| Crystal | Space group | Case | Functional | Formation energy [eV/atom] |
|---|---|---|---|---|
| OsP₄ | C2/m | spin-paired calculation | r2SCAN | -0.43 |
| FeCuKF₆ | Cc | - | HSE06 | -2.49 |
| Na₃CdO₅P | Pna2₁ | - | r2SCAN | -2.09 |
| V2O2F | C2/m | - | r2SCAN+rVV10 | -2.72 |